Simulation summary

Task: estimate the HISS result for an O vacancy with added N near the interface of amorphous HfO2 on monolayer WSe2 (within non-crystalline HfO2, 2.0 Å from interface no. 1) (remark: one site in one model; shallow levels aren't counted; includes a wider rearrangement of the stack).
Answer: stable charge state with the Fermi level at the VBM of monolayer WSe2 1 e and lowest-energy charge state when the Fermi level is at the conduction band edge of the WSe2 monolayer -1 e